Within r²SCAN shifted to the HSE06 gap, CaMn2P2 (space group P-3m1) is found to have a computed absorption edge offset above Eg of 0.21 eV, a direct absorption onset at α = 10 μm⁻¹ of 1.96 eV, a direct optical absorption coefficient α at λ = 589 nm of 13 per μm and an ideal solar conversion efficiency of a 0.5 micron thick PV cell without phonon-assisted absorption of 24.7 %.

Ba4SnTe5 (space group I4/mmm) was studied in r²SCAN+rVV10 shifted to the HSE06 gap, where its computed absorption edge offset above Eg equals 0.00 eV, its direct absorption onset at α = 10 μm⁻¹ equals 1.74 eV, its direct optical absorption coefficient α at λ = 589 nm equals 30 per μm and its ideal solar conversion efficiency of a 0.5 micron thick PV cell without phonon-assisted absorption equals 32.3 %.

Within r²SCAN+U shifted to the HSE06 gap, AlWO4 (space group C2/m) is found to have a computed absorption edge offset above Eg of 0.17 eV, a direct absorption onset at α = 10 μm⁻¹ of 3.85 eV, a direct optical absorption coefficient α at λ = 589 nm of 0.00 per μm and an ideal solar conversion efficiency of a 0.5 micron thick PV cell without phonon-assisted absorption of 7.9 %.

Rb4NaPa3Se8 (space group R-3m) was studied in r²SCAN+rVV10 shifted to the HSE06 gap, where its computed absorption edge offset above Eg equals 0.17 eV, its direct absorption onset at α = 10 μm⁻¹ equals 3.01 eV, its direct optical absorption coefficient α at λ = 589 nm equals 1.6 per μm and its ideal solar conversion efficiency of a 0.5 micron thick PV cell without phonon-assisted absorption equals 0.7 %.

InAlSe3 (space group Cmc21) was studied in r²SCAN+rVV10 shifted to the HSE06 gap, where its computed absorption edge offset above Eg equals 0.23 eV, its direct absorption onset at α = 10 μm⁻¹ equals 2.92 eV, its direct optical absorption coefficient α at λ = 589 nm equals 0.14 per μm and its ideal solar conversion efficiency of a 0.5 micron thick PV cell without phonon-assisted absorption equals 16.4 %.

Within r²SCAN shifted to the HSE06 gap, AcNbON2 (space group P4mm) is found to have a computed absorption edge offset above Eg of 0.70 eV, a direct absorption onset at α = 10 μm⁻¹ of 1.46 eV, a direct optical absorption coefficient α at λ = 589 nm of 10 per μm and an ideal solar conversion efficiency of a 0.5 micron thick PV cell without phonon-assisted absorption of 12.3 %.

Within r²SCAN shifted to the HSE06 gap, NaLaRhH5 (space group P4/nmm) is found to have a computed absorption edge offset above Eg of 0.15 eV, a direct absorption onset at α = 10 μm⁻¹ of 1.04 eV, a direct optical absorption coefficient α at λ = 589 nm of 15 per μm and an ideal solar conversion efficiency of a 0.5 micron thick PV cell without phonon-assisted absorption of 19.9 %.

Within r²SCAN shifted to the HSE06 gap with spin–orbit coupling, Ba6AuP3 (space group P21/m) is found to have a computed absorption edge offset above Eg of 0.09 eV, a direct absorption onset at α = 10 μm⁻¹ of 0.49 eV, a direct optical absorption coefficient α at λ = 589 nm of 21 per μm and an ideal solar conversion efficiency of a 0.5 micron thick PV cell without phonon-assisted absorption of 2.8 %.

C12H15NO4 (space group P-1) was studied in r²SCAN+rVV10 shifted to the HSE06 gap, where its computed absorption edge offset above Eg equals 0.23 eV, its direct absorption onset at α = 10 μm⁻¹ equals 2.63 eV, its direct optical absorption coefficient α at λ = 589 nm equals 0.00 per μm and its ideal solar conversion efficiency of a 0.5 micron thick PV cell without phonon-assisted absorption equals 6.3 %.

discandium trisulfide (space group Fddd) was studied in r²SCAN shifted to the HSE06 gap, where its computed absorption edge offset above Eg equals 0.81 eV, its direct absorption onset at α = 10 μm⁻¹ equals 3.15 eV, its direct optical absorption coefficient α at λ = 589 nm equals 0.00 per μm and its ideal solar conversion efficiency of a 0.5 micron thick PV cell without phonon-assisted absorption equals 6.1 %.

Within r²SCAN+rVV10 shifted to the HSE06 gap, Rb2La2PaSe6 (space group C2/m) is found to have a computed absorption edge offset above Eg of 0.02 eV, a direct absorption onset at α = 10 μm⁻¹ of 4.35 eV, a direct optical absorption coefficient α at λ = 589 nm of 0.00 per μm and an ideal solar conversion efficiency of a 0.5 micron thick PV cell without phonon-assisted absorption of 12.8 %.

K2CdSi (space group Cmcm) was studied in r²SCAN shifted to the HSE06 gap, where its computed absorption edge offset above Eg equals 0.41 eV, its direct absorption onset at α = 10 μm⁻¹ equals 1.80 eV, its direct optical absorption coefficient α at λ = 589 nm equals 44 per μm and its ideal solar conversion efficiency of a 0.5 micron thick PV cell without phonon-assisted absorption equals 8.1 %.

Within r²SCAN+U shifted to the HSE06 gap, LiV4OF11 (space group P1) is found to have a computed absorption edge offset above Eg of 0.23 eV, a direct absorption onset at α = 10 μm⁻¹ of 2.27 eV, a direct optical absorption coefficient α at λ = 589 nm of 0.00 per μm and an ideal solar conversion efficiency of a 0.5 micron thick PV cell without phonon-assisted absorption of 16.6 %.

SbI2F6 (space group P-1) was studied in r²SCAN+rVV10 shifted to the HSE06 gap, where its computed absorption edge offset above Eg equals 0.12 eV, its direct absorption onset at α = 10 μm⁻¹ equals 2.38 eV, its direct optical absorption coefficient α at λ = 589 nm equals 0.23 per μm and its ideal solar conversion efficiency of a 0.5 micron thick PV cell without phonon-assisted absorption equals 16.2 %.

Within r²SCAN+rVV10 shifted to the HSE06 gap, C6H4S4 (space group P21/c) is found to have a computed absorption edge offset above Eg of 0.23 eV, a direct absorption onset at α = 10 μm⁻¹ of 3.01 eV, a direct optical absorption coefficient α at λ = 589 nm of 0.00 per μm and an ideal solar conversion efficiency of a 0.5 micron thick PV cell without phonon-assisted absorption of 13.3 %.

Na2Pd3O4 (space group Immm) was studied in r²SCAN shifted to the HSE06 gap, where its computed absorption edge offset above Eg equals 0.83 eV, its direct absorption onset at α = 10 μm⁻¹ equals 2.94 eV, its direct optical absorption coefficient α at λ = 589 nm equals 0.010 per μm and its ideal solar conversion efficiency of a 0.5 micron thick PV cell without phonon-assisted absorption equals 5.2 %.